Computed values

When tetragonal mercury indium selenide (001) (P-42m) is calculated with r2SCAN+rVV10, the γ_surf is 0.37 J/m².
When hexagonal ScOsGe (20-21) (P-62m) is calculated with DFT (r2SCAN), the γ_surf is 2.02 J/m².
When spinel LiTi2O4 (100) is calculated with DFT (r2SCAN), the γ_surf is 1.12 J/m².
When tetragonal Al2SnSe (111) (I-42d) is calculated with DFT (r2SCAN) (remark: may be polar), the γ_surf is 0.62 J/m².